r²SCAN with HSE06 band edges run on ferroelectric lithium niobate, Ca dopant on a Nb site, under the most favourable growth conditions for the dopant, Δμ_Ca = -6.09 eV and Δμ_Nb = -7.72 eV relative to the elemental phases (remark: not checked against measurements) finished: defect formation energy at the valence band maximum (q = +1) = 3.94 eV, defect formation energy at the valence band maximum (q = 0) = 5.88 eV, defect formation energy at the valence band maximum (q = -1) = 7.45 eV, defect formation energy at the valence band maximum (q = -3) = 10.27 eV, defect formation energy E^f for a mid-gap Fermi level = 2.72 eV
r²SCAN+rVV10 with HSE06 band edges run on aluminum antimonide (AlSb) (F-43m), Er dopant on an Al site, under the most favourable growth conditions for the dopant, Δμ_Er = -2.17 eV and Δμ_Al = 0 eV relative to the elemental phases (remark: the defect may not keep this charge in a larger cell; the guest's 4f shell is frozen; not checked against measurements) finished: defect formation energy at the valence band maximum (q = +1) = 2.12 eV
r²SCAN with HSE06 band edges run on ordered In0.25Al0.75P (P-43m), Re dopant on an Al site, ordered phase of the alloy, optimal growth conditions for incorporation, chemical potentials of -0.13 eV (Re) and -0.83 eV (Al) relative to their elemental references (remark: not checked against measurements) finished: defect formation energy at the valence band maximum (q = +3) = 1.63 eV, defect formation energy at the valence band maximum (q = +2) = 1.24 eV, defect formation energy at the valence band maximum (q = +1) = 1.67 eV, defect formation energy at the valence band maximum (q = 0) = 2.68 eV, defect formation energy at the valence band maximum (q = -1) = 4.77 eV, defect formation energy at the valence band maximum (q = -2) = 7.53 eV
r²SCAN with HSE06 band edges run on ordered Mg0.125Zn0.875Se (F-43m), Nb dopant on a Mg site, ordered phase of the alloy, optimal growth conditions for incorporation, chemical potentials of -0.35 eV (Nb) and -1.41 eV (Mg) relative to their elemental references (remark: not checked against measurements) finished: defect formation energy at the valence band maximum (q = +2) = -0.43 eV, defect formation energy at the valence band maximum (q = +1) = 0.21 eV, defect formation energy at the valence band maximum (q = 0) = 2.63 eV, defect formation energy E^f for a mid-gap Fermi level = 1.46 eV
r²SCAN+rVV10 with HSE06 band edges run on ordered Ga0.5Al0.5Sb (P-4m2), B dopant on a Sb site, ordered phase of the alloy, optimal growth conditions for incorporation, chemical potentials of -0.07 eV (B) and -0.41 eV (Sb) relative to their elemental references (remark: not checked against measurements) finished: defect formation energy at the valence band maximum (q = -2) = 2.92 eV, defect formation energy E^f for a mid-gap Fermi level = 1.83 eV
HSE06 run on ordered Hf0.5Zr0.5O2 (P21), interstitial Pd, ordered alloy, elemental reference states for all atomic chemical potentials (remark: a lower state may be missing; a hybrid suits this metal reservoir poorly; not checked against measurements) finished: defect formation energy at the valence band maximum (q = -3) = 19.26 eV, defect formation energy at the valence band maximum (q = -4) = 24.47 eV
r²SCAN+rVV10 with HSE06 band edges run on cristobalite-like GeSe2 (I-42d), interstitial Mo, in the growth that favours it most, with chemical potentials relative to the elements of -1.42 eV for Mo (remark: a lower state may be missing; not checked against measurements) finished: defect formation energy at the valence band maximum (q = +2) = 1.09 eV, defect formation energy at the valence band maximum (q = +1) = 2.12 eV, defect formation energy at the valence band maximum (q = 0) = 3.45 eV, defect formation energy at the valence band maximum (q = -1) = 5.39 eV, defect formation energy at the valence band maximum (q = -2) = 6.91 eV, defect formation energy at the valence band maximum (q = -3) = 8.86 eV
r²SCAN with HSE06 band edges run on YAG (YAG), interstitial Au, dopant-favourable growth limit, μ_Au − μ_Au(elemental) = 0 eV (remark: a lower state may be missing; not checked against measurements) finished: defect formation energy at the valence band maximum (q = +2) = 1.73 eV, defect formation energy at the valence band maximum (q = +1) = 3.32 eV, defect formation energy at the valence band maximum (q = 0) = 8.62 eV, defect formation energy at the valence band maximum (q = -1) = 12.25 eV, defect formation energy E^f for a mid-gap Fermi level = 6.44 eV
r²SCAN with HSE06 band edges + a polaron self-interaction correction run on zinc-blende ZnSe, K dopant on a Zn site, under the most favourable growth conditions for the dopant, Δμ_K = -2.18 eV and Δμ_Zn = -1.56 eV relative to the elemental phases (remark: not converged with the cell's size; not checked against measurements) finished: defect formation energy at the valence band maximum (q = 0) = 2.38 eV
r²SCAN+rVV10 with HSE06 band edges run on Ge4SeS3 (P-1), K on Ge's site, an ordered alloy, on the 2i site with 3 S neighbours at a mean 2.44 Å, with chemical potentials relative to the elements of 0 eV for K and 0 eV for Ge (remark: not checked against measurements) finished: defect formation energy at the valence band maximum (q = -1) = -1.25 eV, defect formation energy E^f for a mid-gap Fermi level = -2.06 eV
r²SCAN with HSE06 band edges run on cubic Sc2O3 (Ia-3), Be on Sc's site, on the 24d site with 6 O neighbours at a mean 2.12 Å, in the growth that favours it most, with chemical potentials relative to the elements of -4.85 eV for Be and -8.01 eV for Sc (remark: not checked against measurements) finished: defect formation energy at the valence band maximum (q = +3) = 0.71 eV, defect formation energy at the valence band maximum (q = +2) = 1.35 eV, defect formation energy at the valence band maximum (q = +1) = 2.18 eV, defect formation energy at the valence band maximum (q = -1) = 4.59 eV, defect formation energy E^f for a mid-gap Fermi level = 1.74 eV
HSE06 run on 3R-MoS2 (R3m), Be on Mo's site, with the pure elements as reservoirs (remark: a hybrid suits this metal reservoir poorly; not checked against measurements) finished: defect formation energy at the valence band maximum (q = 0) = 5.11 eV
r²SCAN+rVV10 with HSE06 band edges run on gallium antimonide-I, Gd dopant on a Ga site, under the most favourable growth conditions for the dopant, Δμ_Gd = -2.83 eV and Δμ_Ga = -0.42 eV relative to the elemental phases (remark: an unsure finite-size correction; the defect may not keep this charge in a larger cell; the guest's 4f shell is frozen; not checked against measurements) finished: defect formation energy at the valence band maximum (q = +1) = 2.82 eV
r²SCAN with HSE06 band edges run on ceria (cerium dioxide), Pb dopant on a Ce site, under the most favourable growth conditions for the dopant, Δμ_Pb = -1.39 eV and Δμ_Ce = -8.97 eV relative to the elemental phases (remark: not checked against measurements) finished: defect formation energy at the valence band maximum (q = +3) = -0.93 eV, defect formation energy at the valence band maximum (q = +2) = -0.31 eV, defect formation energy at the valence band maximum (q = +1) = 1.11 eV, defect formation energy at the valence band maximum (q = 0) = 1.67 eV, defect formation energy at the valence band maximum (q = -1) = 3.88 eV, defect formation energy at the valence band maximum (q = -2) = 5.85 eV
HSE06 run on cubic calcium fluoride, interstitial Au, μ_i = μ_i(pure element) for every species (remark: a lower state may be missing; the guest may have taken a host atom's site; not checked against measurements) finished: defect formation energy at the valence band maximum (q = +3) = -3.46 eV, defect formation energy at the valence band maximum (q = +2) = -1.57 eV, defect formation energy at the valence band maximum (q = -1) = 12.48 eV
r²SCAN with HSE06 band edges run on indium gallium zinc oxide (ZnInGaO4) (R3m), interstitial Al, dopant-favourable growth limit, μ_Al − μ_Al(elemental) = -3.89 eV (remark: a lower state may be missing; the guest may have taken a host atom's site; an unsure finite-size correction; not checked against measurements) finished: defect formation energy at the valence band maximum (q = +3) = -5.04 eV, defect formation energy E^f for a mid-gap Fermi level = -0.50 eV
r²SCAN+rVV10 with HSE06 band edges + a hydrogenic model with r²SCAN's band mass run on paraguanajuatite (bismuth(III) selenide), Li dopant on a Bi site, under the most favourable growth conditions for the dopant, Δμ_Li = -2.21 eV and Δμ_Bi = -1.09 eV relative to the elemental phases (remark: not checked against measurements) finished: defect formation energy at the valence band maximum (q = 0) = 1.19 eV, defect formation energy at the valence band maximum (q = -1) = 1.19 eV
r²SCAN with HSE06 band edges run on ordered Ga0.75Al0.25P (P-43m), Sn dopant on a P site, ordered phase of the alloy, optimal growth conditions for incorporation, chemical potentials of 0 eV (Sn) and -1.05 eV (P) relative to their elemental references (remark: an unsure finite-size correction; not checked against measurements) finished: defect formation energy at the valence band maximum (q = +3) = 2.09 eV
r²SCAN with HSE06 band edges + a hydrogenic model with r²SCAN's band mass run on cubic aluminum phosphide, interstitial Li, dopant-favourable growth limit, μ_Li − μ_Li(elemental) = -0.73 eV (remark: a lower state may be missing; not checked against measurements) finished: defect formation energy at the valence band maximum (q = 0) = 1.18 eV
HSE06 run on orthorhombic YF3 (Pnma), C on Y's site, with the pure elements as reservoirs (remark: a hybrid suits this metal reservoir poorly; not checked against measurements) finished: defect formation energy at the valence band maximum (q = -4) = 42.07 eV
r²SCAN+rVV10 with HSE06 band edges run on BiSbTe3 (P2/m), Rh dopant on a Bi site, ordered phase of the alloy, optimal growth conditions for incorporation, chemical potentials of -1.4 eV (Rh) and -0.61 eV (Bi) relative to their elemental references (remark: an unsure finite-size correction; the defect may not keep this charge in a larger cell; not checked against measurements) finished: defect formation energy at the valence band maximum (q = -1) = 1.74 eV, defect formation energy at the valence band maximum (q = -2) = 2.56 eV
r²SCAN with HSE06 band edges + a polaron self-interaction correction run on ordered Mg0.25Zn0.75Se (P-43m), Bi dopant on a Mg site, ordered phase of the alloy, optimal growth conditions for incorporation, chemical potentials of 0 eV (Bi) and -2.23 eV (Mg) relative to their elemental references (remark: not checked against measurements) finished: defect formation energy at the valence band maximum (q = 0) = 1.82 eV
r²SCAN with HSE06 band edges run on rhombohedral perovskite LAO, Ge dopant on a La site, Δμ_Ge = 0 eV, Δμ_La = 0 eV, relative to the elemental phases (remark: not checked against measurements) finished: defect formation energy at the valence band maximum (q = +1) = 6.44 eV, defect formation energy at the valence band maximum (q = 0) = 8.63 eV, defect formation energy at the valence band maximum (q = -1) = 10.47 eV, defect formation energy E^f for a mid-gap Fermi level = 7.81 eV
r²SCAN+rVV10 with HSE06 band edges run on ordered AlSb0.75As0.25 (P-43m), I dopant on a Sb site, ordered phase of the alloy, optimal growth conditions for incorporation, chemical potentials of -1.06 eV (I) and -0.48 eV (Sb) relative to their elemental references (remark: not checked against measurements) finished: defect formation energy at the valence band maximum (q = +2) = 0.39 eV, defect formation energy at the valence band maximum (q = +1) = 1.54 eV, defect formation energy at the valence band maximum (q = 0) = 2.78 eV, defect formation energy E^f for a mid-gap Fermi level = 1.81 eV
r²SCAN with HSE06 band edges run on ordered Ga0.875Al0.125As (F-43m), interstitial F, atomically ordered alloy, growth limit most favourable to defect formation, fluorine chemical potential of -4.75 eV measured from the element (remark: a lower state may be missing; not checked against measurements) finished: defect formation energy at the valence band maximum (q = +1) = 2.53 eV, defect formation energy at the valence band maximum (q = -1) = 2.70 eV, defect formation energy E^f for a mid-gap Fermi level = 1.96 eV
r²SCAN with HSE06 band edges run on luzonite Ga0.75Al0.25As (P-43m), La dopant on a Ga site, ordered phase of the alloy, optimal growth conditions for incorporation, chemical potentials of -2.77 eV (La) and -0.02 eV (Ga) relative to their elemental references (remark: not converged with the cell's size; the defect may not keep this charge in a larger cell; not checked against measurements) finished: defect formation energy at the valence band maximum (q = +2) = 3.51 eV, defect formation energy at the valence band maximum (q = -1) = 5.12 eV
r²SCAN+rVV10 with HSE06 band edges + a hydrogenic model with r²SCAN's band mass run on ordered AlSb0.5As0.5 (P-4m2), Si dopant on an Al site, ordered phase of the alloy, optimal growth conditions for incorporation, chemical potentials of 0 eV (Si) and -0.48 eV (Al) relative to their elemental references (remark: not checked against measurements) finished: defect formation energy at the valence band maximum (q = 0) = 1.33 eV
r²SCAN with HSE06 band edges run on zinc-blende ZnS (F-43m), interstitial P, dopant-favourable growth limit, μ_P − μ_P(elemental) = 0 eV (remark: a lower state may be missing; not checked against measurements) finished: defect formation energy at the valence band maximum (q = +2) = 1.85 eV, defect formation energy at the valence band maximum (q = +1) = 2.46 eV, defect formation energy at the valence band maximum (q = 0) = 3.85 eV, defect formation energy at the valence band maximum (q = -1) = 5.96 eV, defect formation energy at the valence band maximum (q = -2) = 10.03 eV, defect formation energy E^f for a mid-gap Fermi level = 3.85 eV
r²SCAN with HSE06 band edges run on dysprosia (Dy2O3) (Ia-3), interstitial C, dopant-favourable growth limit, μ_C − μ_C(elemental) = 0 eV (remark: a lower state may be missing; the guest's 4f shell is frozen; not checked against measurements) finished: defect formation energy at the valence band maximum (q = +2) = -1.39 eV
HSE06 run on zirconium dioxide (ZrO2) (P42/nmc), Mo dopant on a Zr site, μ_i = μ_i(pure element) for every species (remark: a hybrid suits this metal reservoir poorly; not checked against measurements) finished: defect formation energy at the valence band maximum (q = +2) = -0.13 eV
r²SCAN+rVV10 with HSE06 band edges run on zinc-blende cadmium telluride, interstitial K, dopant-favourable growth limit, μ_K − μ_K(elemental) = -1.55 eV (remark: a lower state may be missing; not checked against measurements) finished: defect formation energy at the valence band maximum (q = +1) = 0.03 eV, defect formation energy E^f for a mid-gap Fermi level = 0.81 eV
r²SCAN with HSE06 band edges run on alpha-gallium(III) oxide, interstitial Ag, dopant-favourable growth limit, μ_Ag − μ_Ag(elemental) = 0 eV (remark: a lower state may be missing; an unsure finite-size correction; the guest may have taken a host atom's site; not checked against measurements) finished: defect formation energy at the valence band maximum (q = +5) = -1.48 eV